Simulation summary

Compound; Symmetry; Method; Result
Zn₂Cu₂Ge₃I₁₂; P1̄; hybrid DFT (HSE06); "calculated minimum vertical gap between the valence and conduction bands 2.62 eV; calculated fundamental gap including spin–orbit effects 2.37 eV"
Al₂H₆B₃C₃P₅O₂₀; P2₁; hybrid DFT (HSE06); "calculated minimum vertical gap between the valence and conduction bands 6.45 eV; D_calc 2.37 g/cm³; ΔE vs. competing phases 40 meV atom⁻¹"
palladium titanium oxide PdTi₁₁O₂₄; P2; r²SCAN+U; average volume per atom 10.3 Å³ per atom
palladium selenide Pd₅Se₄; P4₂/m; DFT (r2SCAN); ΔHf -0.29 eV/atom
GeIrO₄; Pmma; DFT (r2SCAN); bulk modulus B0 276 GPa
Ba6Mg19In4; F-43m; DFT (r2SCAN); "shear modulus 21 GPa; E 50 GPa"
Cs₂GeTeS₂; C2/m; r²SCAN+rVV10; bulk modulus B0 16 GPa
vanadium technetium germanide VTc₂Ge; Fm3̄m; r²SCAN+rVV10; magnetization M 0.00 μB per atom